First-principles data

DFT (r2SCAN) predicts that TiTcC2 (P63/mmc) (remark: the magnetic order is undecided) has a magnetic moment of 0.11 μ_B/atom.
rev-vdW-DF2 predicts that TlCa2SbSe4 (Cmmm, no. 65) has a magnetic moment of 0.00 μ_B/atom.
rev-vdW-DF2 predicts that PbZrI6 (R3, no. 146) has a magnetic moment of 0.00 μ_B/atom.
DFT (r2SCAN) predicts that zirconium silicon telluride (ZrSiTe) (P4/nmm, no. 129) has a magnetic moment of 0.00 μ_B/atom.
optB86b-vdW predicts that AuGeP (R3m, no. 160) has a magnetic moment of 0.00 μ_B/atom.
DFT (r2SCAN) gives Hf2Ta5Pd (P4/mmm, no. 123) a magnetic moment of 0.00 μ_B/atom.
r²SCAN+rVV10 predicts that BeIn2Te4 (I-42m, no. 121) has a magnetic moment of 0.00 μ_B/atom.
r²SCAN+rVV10 predicts that KHCO3 (P21/c) has a magnetic moment of 0.00 μ_B/atom.
DFT (r2SCAN) predicts that HfZrN2Se (P-3m1) has a magnetic moment of 0.00 μ_B/atom.
DFT (r2SCAN) predicts that Nb4NiSi (P4/mcc, no. 124) has a magnetic moment of 0.00 μ_B/atom.
hybrid DFT (HSE06) gives Ca2TiO4 (Pbam, no. 55) a magnetic moment of 0.00 μ_B/atom.
r²SCAN+rVV10 gives AsTe4I (P3m1, no. 156) a magnetic moment of 0.00 μ_B/atom.